First-principles data

Within DFT-PBEsol, the (010) surface of Ti5Nb (Amm2) (6.5 Å film) is found to have a density of states within about 0.2 eV of the Fermi level of 1.569 states/eV per atom.
Within DFT-PBEsol, MgCdHg3Te5 (Imm2) is found to have a formation energy of -0.32 eV/atom.
The (110) facet of Sr2PdAg (P4/mmm) (film thickness 5.3 Å) was studied in DFT-HSE06 (remark: doubtful), where its density of states within about 0.2 eV of the Fermi level equals 0.411 states/eV per atom.
Ca substituting for Sr in Sr2Pd4InAs3 (C222) (1 in 6) was studied in SevenNet-l3i5 (machine-learned potential), where its substitution energy equals 0.12 eV.
The (100) surface of MoPt4 (I4/m) (6.2 Å film) was studied in GAM, where its calculated band gap equals 0.00 eV.
Within vdW-DF3-opt2, the (10-10) facet of Hf2AlC MAX phase (film thickness 11.2 Å) is found to have a density of states within about 0.2 eV of the Fermi level of 0.550 states/eV per atom.
Sb substituting for Si in Ba3SiO5 (P-43m) (1 in 4) was studied in AM05 (remark: doubtful: it includes the strain energy of another functional's geometry), where its substitution energy equals 6.87 eV.
The (100) facet of Sr3Al2SnGe (Imm2) (film thickness 8.7 Å) was studied in v2-sregTM, where its calculated band gap equals 0.00 eV.
Within DFT (LDA), a neutral Au-on-Cu antisite in Mg3Y3AuCu2 (P31m) (27-atom cell, from the pure elements) (remark: doubtful: it includes the strain energy of another functional's geometry) is found to have a formation energy of -1.82 eV.
A neutral Ba-site vacancy (VBa) (11-fold site) in Ba8IrO2 (P-1) (33-atom cell, μ_i = μ_i(pure element)) was studied in DFT-HSE06 (remark: doubtful: it includes the strain energy of another functional's geometry), where its formation energy equals 1.53 eV.
Neutral antisite Nb on the Pt sublattice (NbPt) in NbMo4Pt2Cu (P-4m2) (32-atom cell, μ_i = μ_i(pure element)) was studied in AM05 (remark: doubtful: it includes the strain energy of another functional's geometry), where its formation energy equals 1.01 eV.
Within DFT-PBEsol, CaCuBi (P31m) is found to have a density of states within about 0.4 eV of the Fermi level of 0.114 states/eV per atom.
Within DFT-HSE06, neutral antisite In on the Sb sublattice (InSb) (site 1 of 3) in ordered InAs0.25Sb0.75 (P3m1) (simulation box of 32 atoms) is found to have a density of states within about 0.4 eV of the Fermi level of 0.132 states/eV per atom.
The (11-20) facet of IrCo3Ni2 (P3m1) (film thickness 6.4 Å) was studied in DFT (LDA), where its density of states within about 0.2 eV of the Fermi level equals 1.548 states/eV per atom, its spin polarisation near the Fermi level equals -50.97 % and its largest spin moment on one atom equals 1.868 μB.
The (001) facet of ZrF4 (P2_1/c) (film thickness 7.7 Å) was studied in DFT-r2SCAN, where its ionization potential equals 10.63 eV.
The (010) facet of ThTlTe2Br (P2_1/m) (film thickness 6.7 Å) was studied in DFT-r2SCAN, where its surface energy equals 0.39 J/m2.